Pd₃AgHg₂ (Cmmm) was studied in r²SCAN, where its field gradient Vzz (Ag) equals -2.00 ×10²¹ V/m² and its field gradient's asymmetry (Ag) equals 0.53.
La4FeAg (C2/c) was studied in r²SCAN, where its field gradient Vzz (Fe) equals 1.63 ×10²¹ V/m², its field gradient's asymmetry (Fe) equals 0.62, its field gradient Vzz (Ag) equals -4.57 ×10²¹ V/m² and its field gradient's asymmetry (Ag) equals 0.28.
LaPd₂P₂ (P4/nmm) was studied in r²SCAN, where its field gradient Vzz (La) equals -2.22 ×10²¹ V/m², its field gradient's asymmetry (La) equals 0.00, its quadrupole coupling size (La) equals 11.0 MHz and its highest NQR line (La) equals 2.37 MHz.
Within r²SCAN, BaCaBiSbO₆ (P222) is found to have a field gradient Vzz (Bi) of -9.11 ×10²¹ V/m², a field gradient's asymmetry (Bi) of 0.36, a quadrupole coupling size (Bi) of 93.0 MHz, a highest NQR line (Bi) of 15.3 MHz, a field gradient Vzz (Sb) of -1.41 ×10²¹ V/m² and a field gradient's asymmetry (Sb) of 0.94.